{"compound": "Hf-site Ga near the a-HfO2/a-In3GaZn2O8 interface", "system": "5.8 Å into the amorphous HfO2 from interface 2, at a site bonded to 6 O", "method": "HISS", "remark": "one site in one model; a metastable level in HSE06; the same calculation in HSE06 missed its lab check", "E(0/-1) − EV, with EV of amorphous In3GaZn2O8 [eV]": 1.51}
{"compound": "N on O's site near the interface of amorphous Al2O3 on amorphous In3GaZn2O8", "system": "0.1 Å into the amorphous In3GaZn2O8 from interface 1, at a site bonded to 1 Al + 1 Ga + 1 In", "method": "TASK", "remark": "one site in one model; a metastable level in HSE06; the glass itself may hold the carrier; the same calculation in HSE06 missed its lab check", "E(0/-1) − EV, with EV of amorphous In3GaZn2O8 [eV]": 0.70}